First-principles data

LAK on r2SCAN geometries gives an O atom (bonded to 2 In, 1 Ga and 1 Zn; to 1 In, 1 Ga and 1 Zn without the defect; 2.78 Å from the defect) at an O vacancy holding two H (charge 0; as two H on metals; the missing O was bonded to 3 In and 1 Zn; nearest metals In at 2.1 Å, In at 2.3 Å, Zn at 2.3 Å, In at 2.4 Å and Zn at 2.9 Å) in InGaZnO4 (amorphous) (remark: such values missed their lab check; a learned potential made the glass; includes a lasting rearrangement of the glass) a ¹⁷O NMR quadrupolar coupling parameter C_Q of -1.86 MHz. ωB97M-V//ωB97X-D3(BJ) gives the gas-phase dissociative ionization e⁻ + Ge(OH)(acac) → Ge(acac)⁺ + OH + 2 e⁻ (acac: acetylacetonato) (remark: not checked against measurements) a thermodynamic threshold (T = 0 K) of 9.82 eV. HSE06-D3(BJ)//r2SCAN+rVV10 predicts that the reaction SnCl4 → SnCl3* + Cl* on a-Al2O3 slab with 7.2 surface OH per nm² (1.11 nm² cell) (remark: r2SCAN+rVV10 missed its lab check on barriers; one patch of a glass that a learned potential made; other bonds change too; the slab has a lower form) has an activation energy Ea referenced to the adsorbed state of 0.63 eV and an ETS relative to the separated reactants of -1.01 eV. rev-vdW-DF2//r2SCAN+rVV10 predicts that the reconstructed clean β-Si3N4(0001) surface after replacement of 2.0 N atoms per nm² with 3 F each (1.50 nm² cell) (remark: a rebuilt layer, which a real surface needn't reach) has an E_vac(modified) − E_vac(unmodified), each relative to the potential deep in the slab of 0.70 eV. r2SCAN+rVV10 predicts that a surface Ru atom (bonded to 2 O and 9 Ru, and to Ti of the adsorbate; 1.3 Å below the adsorbate-free surface's top heavy atom) beside reacted TiCl4 (split into Cl3Ti (on O and Ru) and Cl (on Ru)) on Ru(0001)-(2×2) with 0.25 ML of O in hcp sites (coverage 0.99 per nm²) (remark: other products may be lower) has a smallest bond length d(Ru–O) of 2.17 Å, a maximum bond distance r_max(Ru–O) of 2.25 Å, a shortest Ru-Ru bond distance of 2.53 Å, a length of the longest ruthenium–ruthenium bond of 2.78 Å and a Ru–Ti bond length to the adsorbate of 2.67 Å. ωB97X-D3(BJ) predicts that gaseous Si(CF3)F⁺ (doublet, cation of: fluoro(trifluoromethyl)silicon) has a Si–C distance of 2.231 Å, a Si–F distance (center to ligand) of 1.553 Å and a C-Si-F bond angle of 102 degrees. ωB97M-V//PBE0-D3(BJ) gives the gas-phase reaction RuF3 + NH3 → RuF2(NH2) + HF (remark: not checked against measurements; unsure, as CCSD(T) disagrees; a ground state's spin is unsure) a ΔH(298 K) of reaction of -14.8 kJ mol⁻¹, a reaction Gibbs energy, ΔrG, at T = 298 K and p = 1 bar of -8 kJ mol⁻¹, a reaction Gibbs energy, ΔrG, at T = 500 K and p = 1 bar of -4 kJ mol⁻¹ and a reaction Gibbs energy, ΔrG, at T = 700 K and p = 1 bar of -1 kJ mol⁻¹. LDA on r2SCAN+rVV10 geometries gives the short-circuited CoSi2(111)/wz-Al0.75Sc0.25N(0001)/CoSi2(111) heterostructure with each electrode terminated by its Si plane (8 cation planes thick, ordered alloy with zigzag chains of the rarer cation, fluorite-type CoSi2 strained to fit the film, abrupt single-domain model) (remark: the same calculation in HSE06 missed its lab check; an electrode reconstructed) an electron barrier height for polarization directed away from the interface of 1.10 eV, an electron barrier Φe at the interface with positive bound polarization charge of 1.51 eV, a p-type Schottky barrier with polarisation pointing away from the interface of 2.45 eV and a hole barrier Φh at the interface with positive bound polarization charge of 2.04 eV.